Formula  Symmetry  Case  Theory  Remark  Result
SrCaPtAu  -  (110) surface slab, thickness ~8 Å, Cu replacing the outermost Au atoms  DFT (r2SCAN)  doubtful  density of states within about 0.2 eV of the Fermi level 0.439 states/eV per atom
HfZrCS  R3m, No. 160  neutral point defect Va$_\text{Zr}$, 28-atom cell, chemical potentials of the pure elements  DFT (PBEsol)  -  defect formation energy 5.17 eV
Ba$_{8}$Bi$_{5}$Se  I$\bar{4}$, No. 82  neutral point defect Va$_\text{Bi}$ (site 2 of 2), 28-atom cell, chemical potentials of the pure elements  DFT (PBEsol)  -  defect formation energy 1.43 eV
Hf$_{2}$CoAl$_{8}$  Cmmm, No. 65  point defect Pb$_\text{Al}$ (site 1 of 3), 1 of 24 replaced  r²SCAN+rVV10  -  density of states within about 0.4 eV of the Fermi level 0.352 states/eV per atom
Sc4Zn  I4/mmm  (101) surface, 12.7 Å film  hybrid DFT (HSE06)  -  work function 3.05 eV
FeZn  P4/mmm, No. 123  (110) face, film 10.7 angstroms in thickness  PBEsol+DMFT  -  largest lasting moment of a d shell in the paramagnet 2.182 μB; largest instantaneous moment of a d shell 2.461 μB
GdPdIn  P-62m  -  DFT (r2SCAN)  -  volume 22.2 Å³ per atom
Na$_{3}$Ba$_{3}$AsSb$_{2}$  P$\bar{6}$2m, No. 189  (10$\bar{1}$0) face, film 7.2 angstroms in thickness  DFT (r2SCAN)  -  calculated band gap 0.60 eV
CaZn$_{3}$Ge$_{2}$  C2/m, No. 12  (100) face, film 7.2 angstroms in thickness  vdW-DF2  -  density of states within about 0.2 eV of the Fermi level 0.291 states/eV per atom
Sr5LuO12  Pm  far pair  HISS  -  calculated widest gap near the Fermi level 5.096 eV; calculated gap between filled and empty levels 5.096 eV
Pb$_{3}$CdSn$_{3}$Te$_{7}$  P1, No. 1  neutral point defect Cd$_\text{Te}$ (site 4 of 7), 28 atoms/cell  DFT (r2SCAN)  -  mean outward shift of the defect site's first shell of neighbours -0.074 Å; largest shift of a host atom 0.140 Å
niobium(IV) carbide  P6$_{3}$/mmc, No. 194  -  vdW-DF3-opt2  -  density of states within about 0.4 eV of the Fermi level 0.392 states/eV per atom
Ba2ScIrO6  Fm-3m  neutral O vacancy, 30-atom cell  hybrid DFT (HSE06)  -  density of states within about 0.4 eV of the Fermi level 0.096 states/eV per atom; spin polarisation near the Fermi level -99.76 %; net spin moment of the cell 6 μB; largest spin moment on one atom 1.280 μB
FePt$_{4}$Pd$_{4}$  I4/mmm, No. 139  -  DFT (LDA)  doubtful: it includes the strain energy of another functional's geometry  energy of formation -0.06 eV per atom
W3Mo5  P4mm  Pb substituting for Mo (site 2 of 4), 1 in 20  SevenNet-0 (machine-learned potential)  -  substitution energy 2.67 eV
Pt2Cu  -  (0001) film, about 13 Å thick, with Au for the outermost Pt  PBEsol+SOC  -  density of states within about 0.2 eV of the Fermi level 0.495 states/eV per atom